DFT results

With DFT-HSE06, we obtain for RbKNaSb [P-3m1] a calculated band gap of 0.90 eV. Calculations on the (100) surface of K2CdSnS4 [I-42m] (15.4 Å film) with HSE12s yield a calculated band gap of 3.41 eV. Experiment gives bulk K2CdSnS4 (monoclinic) a band gap of 2.2 eV.